Relaxed structures from a DFT study of a neutral Al atom on Si's site in clean Si(001)-2×1, strained by −1.5% in its plane

They can include metastable forms and reference structures, such as a clean host or a free molecule. Learned potentials proposed many of the starting structures, and made any amorphous part.

A slab (AlH32Si223, net moment 1 μB), relaxed in r2SCAN+rVV10 with the first 64 atoms held:
256
Lattice="15.1441 0 0 0 15.1441 0 0 0 32.5" pbc="T T F"
H 1.122 1.893 6
H 2.664 1.893 6
H 4.908 1.893 6
H 6.45 1.893 6
H 8.694 1.893 6
H 10.236 1.893 6
H 12.48 1.893 6
H 14.022 1.893 6
H 1.122 5.679 6
H 2.664 5.679 6
H 4.908 5.679 6
H 6.45 5.679 6
H 8.694 5.679 6
H 10.236 5.679 6
H 12.48 5.679 6
H 14.022 5.679 6
H 1.122 9.465 6
H 2.664 9.465 6
H 4.908 9.465 6
H 6.45 9.465 6
H 8.694 9.465 6
H 10.236 9.465 6
H 12.48 9.465 6
H 14.022 9.465 6
H 1.122 13.251 6
H 2.664 13.251 6
H 4.908 13.251 6
H 6.45 13.251 6
H 8.694 13.251 6
H 10.236 13.251 6
H 12.48 13.251 6
H 14.022 13.251 6
Si 0 1.893 6.98
Si 3.786 1.893 6.98
Si 7.572 1.893 6.98
Si 11.358 1.893 6.98
Si 0 5.679 6.98
Si 3.786 5.679 6.98
Si 7.572 5.679 6.98
Si 11.358 5.679 6.98
Si 0 9.465 6.98
Si 3.786 9.465 6.98
Si 7.572 9.465 6.98
Si 11.358 9.465 6.98
Si 0 13.251 6.98
Si 3.786 13.251 6.98
Si 7.572 13.251 6.98
Si 11.358 13.251 6.98
Si 0 0 8.354
Si 3.786 0 8.354
Si 7.572 0 8.354
Si 11.358 0 8.354
Si 0 3.786 8.354
Si 3.786 3.786 8.354
Si 7.572 3.786 8.354
Si 11.358 3.786 8.354
Si 0 7.572 8.354
Si 3.786 7.572 8.354
Si 7.572 7.572 8.354
Si 11.358 7.572 8.354
Si 0 11.358 8.354
Si 3.786 11.358 8.354
Si 7.572 11.358 8.354
Si 11.358 11.358 8.354
Si 1.893 -0.001 9.724
Si 5.679 0 9.73
Si 9.465 0 9.722
Si 13.251 0 9.73
Si 1.893 3.786 9.723
Si 5.68 3.787 9.729
Si 9.465 3.786 9.722
Si 13.251 3.787 9.729
Si 1.893 7.571 9.722
Si 5.679 7.572 9.729
Si 9.465 7.572 9.722
Si 13.251 7.572 9.73
Si 1.894 11.359 9.723
Si 5.68 11.358 9.729
Si 9.465 11.358 9.722
Si 13.251 11.358 9.729
Si 1.894 1.893 11.092
Si 5.68 1.894 11.105
Si 9.465 1.893 11.092
Si 13.25 1.894 11.106
Si 1.893 5.679 11.095
Si 5.68 5.679 11.106
Si 9.465 5.679 11.093
Si 13.25 5.679 11.107
Si 1.894 9.464 11.091
Si 5.681 9.464 11.105
Si 9.465 9.465 11.092
Si 13.25 9.465 11.106
Si 1.893 13.251 11.097
Si 5.68 13.251 11.106
Si 9.464 13.251 11.092
Si 13.249 13.251 11.106
Si 0.007 1.894 12.471
Si 3.78 1.895 12.471
Si 7.581 1.894 12.473
Si 11.349 1.894 12.473
Si 0.006 5.679 12.474
Si 3.78 5.68 12.474
Si 7.58 5.679 12.475
Si 11.349 5.679 12.474
Si 0.009 9.464 12.47
Si 3.78 9.464 12.471
Si 7.581 9.464 12.473
Si 11.349 9.464 12.473
Si 0.004 13.25 12.474
Si 3.782 13.252 12.476
Si 7.58 13.251 12.475
Si 11.348 13.251 12.474
Si 0.014 0.001 13.844
Si 3.784 0.004 13.848
Si 7.59 0.002 13.847
Si 11.347 0.001 13.847
Si 0.007 3.785 13.848
Si 3.772 3.786 13.848
Si 7.581 3.786 13.849
Si 11.338 3.786 13.848
Si 0.015 7.573 13.847
Si 3.78 7.573 13.848
Si 7.59 7.572 13.849
Si 11.347 7.572 13.849
Si 0.006 11.354 13.846
Si 3.774 11.355 13.847
Si 7.582 11.356 13.848
Si 11.338 11.357 13.847
Si 1.899 0.003 15.238
Si 5.69 0.008 15.2
Si 9.469 0.003 15.25
Si 13.253 0 15.194
Si 1.889 3.788 15.243
Si 5.676 3.787 15.199
Si 13.242 3.783 15.197
Si 1.898 7.575 15.244
Si 5.687 7.573 15.199
Si 13.254 7.57 15.196
Si 13.242 11.347 15.194
Si 1.889 11.36 15.239
Si 5.678 11.354 15.199
Si 9.459 3.787 15.252
Si 9.468 7.571 15.253
Si 9.459 11.354 15.25
Si 13.259 13.244 16.546
Si 1.893 1.893 16.624
Si 5.689 1.9 16.571
Si 9.463 1.895 16.639
Si 13.24 1.891 16.563
Si 1.895 5.682 16.626
Si 5.681 5.681 16.564
Si 9.462 5.679 16.64
Si 13.249 5.677 16.559
Si 1.889 9.471 16.625
Si 5.686 9.463 16.569
Si 9.461 9.462 16.641
Si 13.234 9.457 16.568
Si 1.903 13.255 16.619
Si 5.683 13.253 16.555
Si 9.465 13.25 16.629
Si 3.821 1.9 17.963
Si 7.545 1.908 17.994
Si 11.387 1.893 17.985
Si 15.105 1.888 17.959
Si 3.821 5.689 17.967
Si 7.533 5.681 17.981
Si 11.396 5.673 17.973
Si 15.109 5.676 17.962
Si 11.38 9.443 17.993
Si 3.818 9.481 17.962
Si 7.539 9.456 17.991
Si 15.1 9.463 17.961
Si 11.404 13.238 17.951
Si 15.119 13.249 17.951
Si 3.828 13.265 17.965
Si 7.536 13.255 17.968
Si 3.832 0.013 19.343
Si 7.496 -0.001 19.349
Si 3.863 3.791 19.334
Si 15.11 3.779 19.331
Si 3.807 7.592 19.33
Si 15.051 7.57 19.332
Si 3.87 11.376 19.337
Si 7.539 11.363 19.346
Si 11.442 11.355 19.34
Si 15.121 11.361 19.326
Si 11.403 15.12 19.33
Si 15.079 15.136 19.327
Si 7.547 3.806 19.379
Si 11.429 3.793 19.361
Si 11.358 7.543 19.377
Si 7.49 7.561 19.374
Si 1.876 0.008 20.594
Si 1.915 3.785 20.591
Si 1.852 7.585 20.588
Si 9.495 11.348 20.601
Si 1.924 11.363 20.596
Si 9.454 15.099 20.589
Si 9.502 3.801 20.656
Si 9.414 7.474 20.678
Si 5.658 0.028 20.837
Si 5.689 3.804 20.826
Si 13.287 3.779 20.821
Si 5.623 7.587 20.823
Si 13.216 7.558 20.822
Si 5.707 11.388 20.826
Si 13.296 11.363 20.807
Si 13.239 15.125 20.802
Si 9.488 1.853 21.905
Si 1.838 5.686 21.924
Si 9.489 9.429 21.918
Si 1.901 13.258 21.941
Si 1.909 1.897 21.954
Si 1.896 9.471 21.95
Si 9.473 13.225 21.986
Si 9.43 5.625 22.148
Si 13.285 1.867 22.208
Si 5.587 5.699 22.219
Si 13.266 5.667 22.243
Si 5.658 9.493 22.228
Si 13.28 9.468 22.206
Si 13.266 13.246 22.232
Si 5.704 1.925 22.254
Si 5.687 13.281 22.251
Si 11.289 1.923 23.441
Si 7.685 9.562 23.432
Si 11.287 9.556 23.441
Si 0.113 1.772 23.5
Si 7.744 1.873 23.456
Si 3.703 2.03 23.513
Si 3.609 5.582 23.457
Si 0.092 5.79 23.502
Si 0.103 9.353 23.503
Si 3.68 9.598 23.518
Si 11.29 13.102 23.526
Si 3.684 13.164 23.5
Si 0.114 13.364 23.495
Si 11.34 5.505 23.579
Si 7.66 13.485 23.555
Al 7.427 5.83 23.778
Si 2.796 0.027 24.244
Si 0.986 3.783 24.24
Si 2.77 7.592 24.236
Si 0.992 11.358 24.244
Si 8.63 11.52 24.213
Si 10.372 15.099 24.24
Si 8.589 3.854 24.342
Si 10.538 7.546 24.28
Si 8.307 7.793 24.816
Si 8.17 0.119 25.013
Si 10.833 3.669 24.956
Si 3.194 3.817 24.991
Si 0.563 7.574 25.002
Si 10.824 11.31 25.003
Si 3.201 11.384 25.004
Si 0.585 15.142 25.003

A slab (AlH32Si223, net moment 1 μB), relaxed in r2SCAN+rVV10 with the first 64 atoms held:
256
Lattice="15.1441 0 0 0 15.1441 0 0 0 32.5" pbc="T T F"
H 1.122 1.893 6
H 2.664 1.893 6
H 4.908 1.893 6
H 6.45 1.893 6
H 8.694 1.893 6
H 10.236 1.893 6
H 12.48 1.893 6
H 14.022 1.893 6
H 1.122 5.679 6
H 2.664 5.679 6
H 4.908 5.679 6
H 6.45 5.679 6
H 8.694 5.679 6
H 10.236 5.679 6
H 12.48 5.679 6
H 14.022 5.679 6
H 1.122 9.465 6
H 2.664 9.465 6
H 4.908 9.465 6
H 6.45 9.465 6
H 8.694 9.465 6
H 10.236 9.465 6
H 12.48 9.465 6
H 14.022 9.465 6
H 1.122 13.251 6
H 2.664 13.251 6
H 4.908 13.251 6
H 6.45 13.251 6
H 8.694 13.251 6
H 10.236 13.251 6
H 12.48 13.251 6
H 14.022 13.251 6
Si 0 1.893 6.98
Si 3.786 1.893 6.98
Si 7.572 1.893 6.98
Si 11.358 1.893 6.98
Si 0 5.679 6.98
Si 3.786 5.679 6.98
Si 7.572 5.679 6.98
Si 11.358 5.679 6.98
Si 0 9.465 6.98
Si 3.786 9.465 6.98
Si 7.572 9.465 6.98
Si 11.358 9.465 6.98
Si 0 13.251 6.98
Si 3.786 13.251 6.98
Si 7.572 13.251 6.98
Si 11.358 13.251 6.98
Si 0 0 8.354
Si 3.786 0 8.354
Si 7.572 0 8.354
Si 11.358 0 8.354
Si 0 3.786 8.354
Si 3.786 3.786 8.354
Si 7.572 3.786 8.354
Si 11.358 3.786 8.354
Si 0 7.572 8.354
Si 3.786 7.572 8.354
Si 7.572 7.572 8.354
Si 11.358 7.572 8.354
Si 0 11.358 8.354
Si 3.786 11.358 8.354
Si 7.572 11.358 8.354
Si 11.358 11.358 8.354
Si 1.894 0 9.723
Si 5.68 -0.001 9.729
Si 9.465 0 9.722
Si 13.251 -0.001 9.729
Si 1.893 3.787 9.722
Si 5.679 3.786 9.729
Si 9.465 3.787 9.722
Si 13.251 3.786 9.729
Si 1.893 7.572 9.723
Si 5.68 7.571 9.73
Si 9.465 7.572 9.722
Si 13.251 7.571 9.73
Si 1.893 11.36 9.725
Si 5.679 11.358 9.73
Si 9.465 11.358 9.723
Si 13.25 11.358 9.729
Si 1.894 1.894 11.091
Si 5.681 1.893 11.104
Si 9.465 1.894 11.091
Si 13.25 1.893 11.104
Si 1.893 5.679 11.095
Si 5.68 5.678 11.107
Si 9.465 5.679 11.093
Si 13.25 5.678 11.107
Si 1.893 9.465 11.092
Si 5.68 9.465 11.105
Si 9.465 9.465 11.092
Si 13.25 9.464 11.106
Si 1.893 13.254 11.098
Si 5.68 13.251 11.107
Si 9.465 13.252 11.093
Si 13.249 13.25 11.106
Si 0.008 1.893 12.468
Si 3.78 1.894 12.47
Si 7.581 1.893 12.472
Si 11.349 1.895 12.472
Si 0.006 5.677 12.475
Si 3.78 5.677 12.475
Si 7.581 5.678 12.475
Si 11.349 5.679 12.474
Si 0.007 9.463 12.472
Si 3.779 9.464 12.472
Si 7.581 9.464 12.473
Si 11.35 9.465 12.473
Si 0.003 13.254 12.476
Si 3.782 13.252 12.477
Si 7.581 13.252 12.475
Si 11.348 13.253 12.474
Si 0 0.006 13.848
Si 3.776 0.005 13.847
Si 7.583 0.003 13.848
Si 11.338 0.004 13.847
Si 0.015 3.781 13.847
Si 3.78 3.783 13.848
Si 7.59 3.784 13.849
Si 11.347 3.786 13.849
Si 0.006 7.571 13.848
Si 3.772 7.572 13.847
Si 7.581 7.571 13.849
Si 11.339 7.572 13.847
Si 0.018 11.357 13.845
Si 3.781 11.355 13.848
Si 7.591 11.357 13.847
Si 11.348 11.359 13.847
Si 5.681 0.009 15.201
Si 13.236 0.02 15.201
Si 1.897 3.776 15.244
Si 5.686 3.782 15.198
Si 13.254 3.786 15.197
Si 1.888 7.566 15.242
Si 5.676 7.57 15.198
Si 13.242 7.575 15.197
Si 1.9 11.351 15.245
Si 5.688 11.353 15.198
Si 9.47 11.357 15.25
Si 13.257 11.364 15.191
Si 1.887 15.138 15.233
Si 9.46 0.007 15.251
Si 9.469 3.786 15.253
Si 9.46 7.571 15.25
Si 13.259 13.264 16.547
Si 1.888 1.877 16.622
Si 5.69 1.898 16.577
Si 9.461 1.897 16.645
Si 13.224 1.909 16.584
Si 1.893 5.67 16.623
Si 5.679 5.675 16.56
Si 9.462 5.679 16.637
Si 13.25 5.679 16.556
Si 1.897 9.456 16.628
Si 5.689 9.46 16.566
Si 9.466 9.464 16.636
Si 13.248 9.473 16.557
Si 1.9 13.249 16.62
Si 5.681 13.252 16.552
Si 9.467 13.255 16.628
Si 3.816 1.862 17.96
Si 7.546 1.908 18.002
Si 11.366 1.929 18.018
Si 15.101 1.885 17.96
Si 3.819 5.656 17.963
Si 7.531 5.676 17.976
Si 11.396 5.682 17.969
Si 15.109 5.675 17.96
Si 3.828 9.441 17.967
Si 7.544 9.455 17.985
Si 11.396 9.479 17.974
Si 15.107 9.464 17.961
Si 3.826 13.238 17.962
Si 7.534 13.253 17.962
Si 11.405 13.275 17.953
Si 15.117 13.258 17.954
Si 3.798 3.749 19.322
Si 15.054 3.777 19.325
Si 3.877 7.543 19.339
Si 11.454 7.575 19.334
Si 15.118 7.569 19.332
Si 3.826 11.34 19.328
Si 7.496 11.364 19.339
Si 11.403 11.392 19.327
Si 15.08 11.366 19.321
Si 3.873 15.12 19.349
Si 7.538 15.137 19.35
Si 15.112 15.141 19.341
Si 11.435 0.007 19.353
Si 7.488 3.809 19.386
Si 11.333 3.839 19.408
Si 7.548 7.557 19.363
Si 9.487 0.038 20.612
Si 1.85 3.766 20.588
Si 1.926 7.564 20.591
Si 9.523 7.599 20.601
Si 1.876 11.348 20.589
Si 9.451 11.446 20.583
Si 1.922 15.137 20.601
Si 9.386 3.941 20.731
Si 5.608 3.742 20.814
Si 13.222 3.777 20.812
Si 5.707 7.514 20.834
Si 13.292 7.563 20.819
Si 5.649 11.327 20.815
Si 13.242 11.38 20.796
Si 5.715 15.109 20.841
Si 13.284 15.142 20.828
Si 9.457 1.951 21.932
Si 1.868 5.664 21.926
Si 1.913 9.457 21.945
Si 9.478 9.53 21.865
Si 1.898 13.238 21.94
Si 1.892 1.883 21.958
Si 9.46 13.303 22.005
Si 5.684 1.857 22.25
Si 13.252 1.894 22.233
Si 5.639 5.604 22.233
Si 13.304 5.657 22.227
Si 9.451 5.882 22.174
Si 5.684 9.424 22.212
Si 13.312 9.484 22.187
Si 5.685 13.201 22.248
Si 13.259 13.248 22.244
Si 7.721 9.424 23.385
Si 11.303 9.487 23.385
Si 3.689 1.753 23.516
Si 7.71 1.826 23.483
Si 11.243 1.813 23.463
Si 0.096 1.999 23.511
Si 0.119 5.547 23.505
Si 3.645 5.752 23.458
Si 3.706 9.322 23.504
Si 0.125 9.579 23.498
Si 0.114 13.128 23.497
Si 3.684 13.329 23.497
Si 11.281 13.399 23.541
Si 11.378 5.7 23.555
Si 7.643 12.969 23.569
Al 7.465 5.218 23.811
Si 2.779 3.754 24.245
Si 8.392 7.347 24.217
Si 0.998 7.562 24.232
Si 2.801 11.322 24.243
Si 10.339 11.408 24.241
Si 8.589 14.953 24.206
Si 0.992 15.137 24.243
Si 10.318 3.762 24.294
Si 10.668 7.622 24.628
Si 10.781 0.043 25.003
Si 0.571 3.772 25.015
Si 3.207 7.529 24.975
Si 8.142 11.151 24.993
Si 0.59 11.351 25.006
Si 3.202 15.111 24.997
Si 8.218 3.405 25.201

A slab (AlH32Si223, net moment 1 μB), relaxed in r2SCAN+rVV10 with the first 64 atoms held:
256
Lattice="15.1441 0 0 0 15.1441 0 0 0 32.5" pbc="T T F"
H 1.122 1.893 6
H 2.664 1.893 6
H 4.908 1.893 6
H 6.45 1.893 6
H 8.694 1.893 6
H 10.236 1.893 6
H 12.48 1.893 6
H 14.022 1.893 6
H 1.122 5.679 6
H 2.664 5.679 6
H 4.908 5.679 6
H 6.45 5.679 6
H 8.694 5.679 6
H 10.236 5.679 6
H 12.48 5.679 6
H 14.022 5.679 6
H 1.122 9.465 6
H 2.664 9.465 6
H 4.908 9.465 6
H 6.45 9.465 6
H 8.694 9.465 6
H 10.236 9.465 6
H 12.48 9.465 6
H 14.022 9.465 6
H 1.122 13.251 6
H 2.664 13.251 6
H 4.908 13.251 6
H 6.45 13.251 6
H 8.694 13.251 6
H 10.236 13.251 6
H 12.48 13.251 6
H 14.022 13.251 6
Si 0 1.893 6.98
Si 3.786 1.893 6.98
Si 7.572 1.893 6.98
Si 11.358 1.893 6.98
Si 0 5.679 6.98
Si 3.786 5.679 6.98
Si 7.572 5.679 6.98
Si 11.358 5.679 6.98
Si 0 9.465 6.98
Si 3.786 9.465 6.98
Si 7.572 9.465 6.98
Si 11.358 9.465 6.98
Si 0 13.251 6.98
Si 3.786 13.251 6.98
Si 7.572 13.251 6.98
Si 11.358 13.251 6.98
Si 0 0 8.354
Si 3.786 0 8.354
Si 7.572 0 8.354
Si 11.358 0 8.354
Si 0 3.786 8.354
Si 3.786 3.786 8.354
Si 7.572 3.786 8.354
Si 11.358 3.786 8.354
Si 0 7.572 8.354
Si 3.786 7.572 8.354
Si 7.572 7.572 8.354
Si 11.358 7.572 8.354
Si 0 11.358 8.354
Si 3.786 11.358 8.354
Si 7.572 11.358 8.354
Si 11.358 11.358 8.354
Si 1.893 -0.001 9.724
Si 5.68 0 9.73
Si 9.465 0 9.722
Si 13.251 0.001 9.73
Si 1.893 3.786 9.723
Si 5.679 3.787 9.729
Si 9.465 3.786 9.722
Si 13.251 3.786 9.73
Si 1.893 7.572 9.722
Si 5.68 7.572 9.729
Si 9.465 7.572 9.722
Si 13.251 7.572 9.729
Si 1.893 11.358 9.723
Si 5.679 11.358 9.729
Si 9.465 11.358 9.722
Si 13.251 11.358 9.729
Si 1.894 1.893 11.093
Si 5.681 1.894 11.105
Si 9.465 1.893 11.092
Si 13.251 1.894 11.107
Si 1.893 5.679 11.094
Si 5.68 5.679 11.106
Si 9.465 5.679 11.092
Si 13.25 5.68 11.106
Si 1.894 9.464 11.092
Si 5.68 9.464 11.105
Si 9.465 9.464 11.092
Si 13.25 9.464 11.105
Si 1.893 13.25 11.097
Si 5.68 13.251 11.106
Si 9.464 13.251 11.092
Si 13.249 13.251 11.105
Si 0.008 1.894 12.473
Si 3.78 1.895 12.472
Si 7.581 1.894 12.474
Si 11.35 1.895 12.474
Si 0.007 5.68 12.473
Si 3.78 5.68 12.473
Si 7.581 5.679 12.474
Si 11.349 5.68 12.474
Si 0.007 9.463 12.471
Si 3.78 9.464 12.472
Si 7.581 9.463 12.473
Si 11.349 9.464 12.473
Si 0.003 13.249 12.474
Si 3.781 13.251 12.475
Si 7.58 13.25 12.474
Si 11.348 13.251 12.473
Si 0.01 0 13.845
Si 3.775 0.003 13.847
Si 7.583 0 13.847
Si 11.34 0 13.846
Si 0.015 3.788 13.848
Si 3.78 3.788 13.848
Si 7.591 3.787 13.848
Si 11.348 3.788 13.849
Si 0.007 7.573 13.848
Si 3.772 7.572 13.848
Si 7.582 7.572 13.849
Si 11.339 7.572 13.849
Si 0.008 11.353 13.846
Si 3.781 11.355 13.846
Si 7.589 11.355 13.847
Si 11.345 11.356 13.847
Si 1.892 0.001 15.242
Si 5.68 0.003 15.199
Si 9.461 0.002 15.249
Si 13.246 0 15.191
Si 1.898 3.791 15.244
Si 5.687 3.788 15.197
Si 13.254 3.789 15.198
Si 1.889 7.575 15.244
Si 5.677 7.571 15.2
Si 13.244 7.572 15.196
Si 13.247 11.347 15.2
Si 1.895 11.36 15.235
Si 5.688 11.351 15.198
Si 9.47 3.789 15.252
Si 9.459 7.571 15.252
Si 9.468 11.353 15.25
Si 13.257 13.248 16.549
Si 1.893 1.896 16.623
Si 5.689 1.898 16.565
Si 9.467 1.895 16.636
Si 13.248 1.893 16.557
Si 1.894 5.684 16.63
Si 5.684 5.678 16.565
Si 9.464 5.68 16.641
Si 13.247 5.683 16.563
Si 1.886 9.474 16.621
Si 5.683 9.46 16.57
Si 9.459 9.462 16.641
Si 13.229 9.455 16.574
Si 1.903 13.25 16.621
Si 5.685 13.247 16.556
Si 9.467 13.249 16.629
Si 3.822 1.894 17.959
Si 7.544 1.904 17.984
Si 11.397 1.898 17.974
Si 15.107 1.897 17.96
Si 3.824 5.688 17.969
Si 7.536 5.679 17.984
Si 11.394 5.682 17.98
Si 15.107 5.684 17.965
Si 11.372 9.44 18
Si 3.813 9.479 17.959
Si 7.537 9.454 17.991
Si 15.1 9.471 17.959
Si 3.83 13.246 17.965
Si 7.538 13.245 17.968
Si 11.403 13.246 17.956
Si 15.118 13.252 17.952
Si 3.871 -0.001 19.328
Si 15.126 -0.001 19.324
Si 3.816 3.786 19.33
Si 15.058 3.788 19.335
Si 3.846 7.594 19.33
Si 15.093 7.583 19.331
Si 11.399 11.359 19.337
Si 15.077 11.366 19.33
Si 7.545 15.14 19.337
Si 11.453 15.137 19.329
Si 7.509 3.795 19.372
Si 11.391 3.792 19.353
Si 11.386 7.544 19.4
Si 7.53 7.559 19.377
Si 3.835 11.36 19.351
Si 7.497 11.356 19.353
Si 1.861 3.782 20.588
Si 9.457 3.804 20.647
Si 1.899 7.579 20.59
Si 9.45 11.339 20.6
Si 1.875 11.358 20.597
Si 1.93 15.142 20.592
Si 9.507 15.114 20.584
Si 9.442 7.495 20.708
Si 5.639 3.801 20.816
Si 13.227 3.797 20.83
Si 5.672 7.603 20.818
Si 13.272 7.582 20.826
Si 5.664 11.357 20.848
Si 13.238 11.371 20.807
Si 5.709 15.141 20.81
Si 13.302 15.141 20.804
Si 1.909 1.891 21.943
Si 9.548 1.866 21.917
Si 1.829 5.679 21.926
Si 1.905 9.466 21.95
Si 1.906 13.252 21.947
Si 9.478 9.457 21.964
Si 9.483 13.234 21.954
Si 5.66 1.896 22.207
Si 13.288 1.882 22.214
Si 9.443 5.595 22.153
Si 5.562 5.706 22.193
Si 13.255 5.699 22.245
Si 13.277 9.49 22.22
Si 5.691 13.266 22.246
Si 13.273 13.257 22.225
Si 5.713 9.47 22.279
Si 7.686 1.905 23.413
Si 3.691 1.785 23.508
Si 11.309 1.792 23.471
Si 0.118 2.004 23.493
Si 0.083 5.57 23.505
Si 3.602 5.811 23.458
Si 3.695 9.356 23.509
Si 11.298 9.404 23.49
Si 0.113 9.586 23.5
Si 7.726 9.641 23.549
Si 0.115 13.142 23.499
Si 7.69 13.173 23.513
Si 3.694 13.368 23.507
Si 11.286 13.37 23.496
Si 11.313 5.79 23.56
Al 7.382 5.812 23.759
Si 1.005 0.003 24.244
Si 2.78 3.793 24.23
Si 0.984 7.574 24.244
Si 2.796 11.362 24.244
Si 8.68 15.133 24.219
Si 8.554 3.854 24.3
Si 10.382 11.389 24.254
Si 8.681 7.705 24.371
Si 10.839 3.764 24.622
Si 3.215 0.003 25.005
Si 10.874 0.017 24.992
Si 0.574 3.784 24.994
Si 3.194 7.569 24.997
Si 10.909 7.64 24.994
Si 0.586 11.364 25.001
Si 8.174 11.427 25.034
